DFT results

1. HoThSbO2 (P4/nmm, tetragonal): r2SCAN volumetric mass density 9.23 g/cm^3
2. BaInSn (P63mc): HSE06 volumetric mass density 5.81 g/cm^3
3. NaIr2Si2 (I4/mmm): PBEsol volumetric mass density 9.54 g/cm^3, density of states at the Fermi energy 0.48 per eV per atom
4. NiCr2S4 (C2/m, monoclinic): r2SCAN volumetric mass density 4.23 g/cm^3